DFT results

According to DFT-PBE, Sr3Co3Cu5Cd4 (space group P63mc) has a calculated lowest unoccupied minus highest occupied band energy on the Brillouin-zone sampling grid (can exceed the band gap, 0 if smaller than 0.1 eV) of 0.00 eV.
According to PBE+U, SrCaV4O8 (space group Imm2) has a calculated lowest unoccupied minus highest occupied band energy on the Brillouin-zone sampling grid (can exceed the band gap, 0 if smaller than 0.1 eV) of 1.17 eV.
According to DFT-PBE, V5SiBi2 (space group I4/mcm) has a calculated lowest unoccupied minus highest occupied band energy on the Brillouin-zone sampling grid (can exceed the band gap, 0 if smaller than 0.1 eV) of 0.00 eV.
According to DFT-PBE, Sm2Cu9Mn3P7 (space group Pm) (remark: 4f levels left out) has a calculated lowest unoccupied minus highest occupied band energy on the Brillouin-zone sampling grid (can exceed the band gap, 0 if smaller than 0.1 eV) of 0.00 eV.